{"compound": "Rb2Ag2SeTe", "space_group": "P-6m2", "method": "HSE", "length of lattice vector a [Å]": 4.716, "cell length c [Å]": 10.22, "ρ_calc [g/cm3]": 5.006, "mean NN distance [Å]": 3.038, "shortest Se–neighbor distance in the first coordination shell [Å]": 2.723, "longest Se bond length in the first coordination shell [Å]": 2.723}
{"compound": "ZrTi3Te8", "space_group": "R-3m", "method": "HSE12s", "calculated E_g [eV]": 0.00}
{"compound": "SrCaN4", "space_group": "C2", "system": "+1% axial strain in the [010] direction", "method": "GGA-PBEsol", "remark": "without LO-TO splitting", "top zone-centre optical mode [cm-1]": 1590}
{"compound": "PbSn2ZnS4", "space_group": "Cm", "system": "(100) biaxial strain, ε = +3%", "method": "HSEsol", "atomic volume [Å3/atom]": 25.0}
{"compound": "germanium(IV) oxide", "space_group": "Pna2_1", "system": "-1% axial strain in the [100] direction", "method": "GGA-PBEsol", "strain energy E_s [meV per atom]": 0.181, "uniaxial stress σ (positive in tension) [GPa]": -0.372}
{"compound": "MgScCu4", "space_group": "F-43m", "system": "at the lattice parameters of MgYCu4", "method": "HISS", "N(E) within ~0.2 eV of E_F [states/eV per atom]": 0.410}
{"compound": "In4SnO8", "space_group": "C2/m", "system": "-1.6% axial strain in the [001] direction", "method": "GGA-PBEsol", "atomic volume [Å3/atom]": 14.4}
{"compound": "aluminum monophosphide", "space_group": "P4_2/mnm", "method": "r2SCAN+D3(BJ)", "E_f [eV atom⁻¹]": -0.66, "measured": "AlP (F-43m): formation enthalpy -39.8 kcal/mol (298 K)"}
{"compound": "cubic CaSiO3 perovskite", "space_group": "Pm-3m", "method": "AM05", "static dielectric constant ε_0": 21.7, "measured": "CaSiO3 (wollastonite, P-1): static permittivity 6.57 (60 Hz, 250 mesh powder in liquid, powder in dielectric liquid)"}
{"compound": "Zn2HfO4", "space_group": "Fd-3m", "method": "DFT-LDA", "atomic volume [Å3/atom]": 11.1}
{"compound": "SrPdCu4", "space_group": "P-6m2", "method": "GGA-PBEsol", "intrinsic resistivity at 300 K [μΩ cm]": 8.0}
{"compound": "NaLiTe", "space_group": "F-43m", "method": "AM05", "E_f [eV atom⁻¹]": -0.92}